Calculated properties

Compound; Case; Functional; Remark; Result
gaseous ZnH(SMe); name: hydrido(methanethiolato)zinc; G0W0@ωB97X-D3(BJ)//ωB97X-D3(BJ); -; BE of occupied level 1 (levels counted from the highest, degeneracies grouped) 9.0 eV
gaseous Ru(allyl)I(CO); name: (allyl)(carbonyl)iodoruthenium; G0W0@ωB97X-D3(BJ)//ωB97X-D3(BJ); not checked against measurements; "BE of occupied level 1 (levels counted from the highest, degeneracies grouped) 8.5 eV; BE of occupied level 2 (levels counted from the highest, degeneracies grouped) 8.6 eV; BE of occupied level 3 (levels counted from the highest, degeneracies grouped) 9.0 eV; BE of occupied level 4 (levels counted from the highest, degeneracies grouped) 9.6 eV; BE of occupied level 5 (levels counted from the highest, degeneracies grouped) 10.2 eV; BE of occupied level 6 (levels counted from the highest, degeneracies grouped) 10.7 eV"
gaseous Cu(NH2); name: amidocopper; G0W0@ωB97X-D3(BJ)//ωB97X-D3(BJ); not checked against measurements; "BE of occupied level 1 (levels counted from the highest, degeneracies grouped) 8.3 eV; BE of occupied level 2 (levels counted from the highest, degeneracies grouped) 9.3 eV; BE of occupied level 3 (levels counted from the highest, degeneracies grouped) 10.3 eV; BE of occupied level 4 (levels counted from the highest, degeneracies grouped) 10.7 eV; BE of occupied level 5 (levels counted from the highest, degeneracies grouped) 12.3 eV; BE of occupied level 6 (levels counted from the highest, degeneracies grouped) 14.9 eV"
gaseous LaH(OiPr)2; name: hydridodiisopropoxolanthanum; G0W0@ωB97X-D3(BJ)//ωB97X-D3(BJ); not checked against measurements; "BE of occupied level 1 (levels counted from the highest, degeneracies grouped) 8.2 eV; BE of occupied level 2 (levels counted from the highest, degeneracies grouped) 9.7 eV; BE of occupied level 3 (levels counted from the highest, degeneracies grouped) 12.5 eV; BE of occupied level 4 (levels counted from the highest, degeneracies grouped) 12.8 eV; BE of occupied level 5 (levels counted from the highest, degeneracies grouped) 12.9 eV; BE of occupied level 6 (levels counted from the highest, degeneracies grouped) 13.6 eV"
gaseous Ga(NH2)3; name: triamidogallium; G0W0@ωB97X-D3(BJ)//ωB97X-D3(BJ); -; BE of occupied level 1 (levels counted from the highest, degeneracies grouped) 9.4 eV
gaseous BMe3(NHMe2); name: (dimethylamine)trimethylboron; G0W0@ωB97X-D3(BJ)//ωB97X-D3(BJ); -; "BE of occupied level 1 (levels counted from the highest, degeneracies grouped) 9.7 eV; BE of occupied level 2 (levels counted from the highest, degeneracies grouped) 11.0 eV; BE of occupied level 3 (levels counted from the highest, degeneracies grouped) 12.2 eV; BE of occupied level 4 (levels counted from the highest, degeneracies grouped) 12.5 eV; BE of occupied level 5 (levels counted from the highest, degeneracies grouped) 13.4 eV; BE of occupied level 6 (levels counted from the highest, degeneracies grouped) 14.1 eV"
gaseous ScF3; name: scandium trifluoride; G0W0@ωB97X-D3(BJ)//ωB97X-D3(BJ); not checked against measurements; "BE of occupied level 1 (levels counted from the highest, degeneracies grouped) 14.5 eV; BE of occupied level 2 (levels counted from the highest, degeneracies grouped) 14.9 eV; BE of occupied level 3 (levels counted from the highest, degeneracies grouped) 15.4 eV; BE of occupied level 4 (levels counted from the highest, degeneracies grouped) 35.0 eV; BE of occupied level 5 (levels counted from the highest, degeneracies grouped) 35.8 eV"
gaseous Mn(EtCp); name: (ethylcyclopentadienyl)manganese; G0W0@ωB97X-D3(BJ)//ωB97X-D3(BJ); not checked against measurements; "BE of occupied level 1 (levels counted from the highest, degeneracies grouped) 6.9 eV; BE of occupied level 2 (levels counted from the highest, degeneracies grouped) 8.1 eV; BE of occupied level 3 (levels counted from the highest, degeneracies grouped) 8.3 eV; BE of occupied level 4 (levels counted from the highest, degeneracies grouped) 8.5 eV; BE of occupied level 5 (levels counted from the highest, degeneracies grouped) 8.8 eV; BE of occupied level 6 (levels counted from the highest, degeneracies grouped) 11.9 eV"
gaseous MgH(NEtMe); name: (ethylmethylamido)hydridomagnesium; G0W0@ωB97X-D3(BJ)//ωB97X-D3(BJ); -; BE of occupied level 1 (levels counted from the highest, degeneracies grouped) 7.7 eV
gaseous In(NH2)2; name: diamidoindium; G0W0@ωB97X-D3(BJ)//ωB97X-D3(BJ); not checked against measurements; "BE of occupied level 1 (levels counted from the highest, degeneracies grouped) 7.7 eV; BE of occupied level 2 (levels counted from the highest, degeneracies grouped) 9.3 eV; BE of occupied level 3 (levels counted from the highest, degeneracies grouped) 9.8 eV; BE of occupied level 4 (levels counted from the highest, degeneracies grouped) 11.6 eV; BE of occupied level 5 (levels counted from the highest, degeneracies grouped) 12.0 eV; BE of occupied level 6 (levels counted from the highest, degeneracies grouped) 13.7 eV"
gaseous Rh(PF3)3; name: tris(trifluorophosphine)rhodium; G0W0@ωB97X-D3(BJ)//ωB97X-D3(BJ); not checked against measurements; "BE of occupied level 1 (levels counted from the highest, degeneracies grouped) 8.2 eV; BE of occupied level 2 (levels counted from the highest, degeneracies grouped) 9.1 eV; BE of occupied level 3 (levels counted from the highest, degeneracies grouped) 9.4 eV; BE of occupied level 4 (levels counted from the highest, degeneracies grouped) 9.9 eV; BE of occupied level 5 (levels counted from the highest, degeneracies grouped) 10.2 eV; BE of occupied level 6 (levels counted from the highest, degeneracies grouped) 10.7 eV"
gaseous Se(CF3); name: (trifluoromethyl)selenium; G0W0@ωB97X-D3(BJ)//ωB97X-D3(BJ); not checked against measurements; "BE of occupied level 1 (levels counted from the highest, degeneracies grouped) 10.1 eV; BE of occupied level 2 (levels counted from the highest, degeneracies grouped) 10.5 eV; BE of occupied level 3 (levels counted from the highest, degeneracies grouped) 11.7 eV; BE of occupied level 4 (levels counted from the highest, degeneracies grouped) 13.0 eV; BE of occupied level 5 (levels counted from the highest, degeneracies grouped) 13.3 eV; BE of occupied level 6 (levels counted from the highest, degeneracies grouped) 15.6 eV"
gaseous Ir(CO)(N2); name: carbonyl(dinitrogen)iridium; G0W0@ωB97X-D3(BJ)//ωB97X-D3(BJ); not checked against measurements; "BE of occupied level 1 (levels counted from the highest, degeneracies grouped) 8.0 eV; BE of occupied level 2 (levels counted from the highest, degeneracies grouped) 8.5 eV; BE of occupied level 3 (levels counted from the highest, degeneracies grouped) 8.8 eV; BE of occupied level 4 (levels counted from the highest, degeneracies grouped) 8.9 eV; BE of occupied level 5 (levels counted from the highest, degeneracies grouped) 9.2 eV; BE of occupied level 6 (levels counted from the highest, degeneracies grouped) 9.6 eV"
gaseous SbCl2(NHtBu); name: (tert-butylamido)dichloroantimony; G0W0@ωB97X-D3(BJ)//ωB97X-D3(BJ); -; BE of occupied level 1 (levels counted from the highest, degeneracies grouped) 9.4 eV
gaseous SnCl4(SMe2); name: tetrachloro(dimethyl sulfide)tin; G0W0@ωB97X-D3(BJ)//ωB97X-D3(BJ); -; BE of occupied level 1 (levels counted from the highest, degeneracies grouped) 10.4 eV
gaseous Rh(CO)4; name: tetracarbonylrhodium; G0W0@ωB97X-D3(BJ)//ωB97X-D3(BJ); not checked against measurements; "BE of occupied level 1 (levels counted from the highest, degeneracies grouped) 7.3 eV; BE of occupied level 2 (levels counted from the highest, degeneracies grouped) 9.2 eV; BE of occupied level 3 (levels counted from the highest, degeneracies grouped) 9.5 eV; BE of occupied level 4 (levels counted from the highest, degeneracies grouped) 10.9 eV; BE of occupied level 5 (levels counted from the highest, degeneracies grouped) 15.0 eV; BE of occupied level 6 (levels counted from the highest, degeneracies grouped) 15.1 eV"